Simulation summary

When EtOH adsorbed on amorphous InGaZnO4 with 6.9 OH per nm² (molecular adsorbate, areal density 0.86 nm⁻²) is calculated with ωB97M-V//r2SCAN+rVV10 (remark: not checked against measurements; one small patch, and a learned potential made the glass; the surface is metastable, as it has a lower form), the adsorption energy (negative if bound) is -1.11 eV.
When amorphous SiO₂ bearing 4.1 OH per nm², with adsorbed InCl₃ (molecular adsorbate, areal density 0.69 nm⁻²) is calculated with rev-vdW-DF2//r2SCAN+rVV10 (remark: the same calculation in r2SCAN+rVV10 missed its lab check; one small patch, and a learned potential made the glass; counts from the monomer, though the vapour can be largely dimers; the surface is metastable, as it has a lower form), the adsorption energy (negative if bound) is -1.20 eV.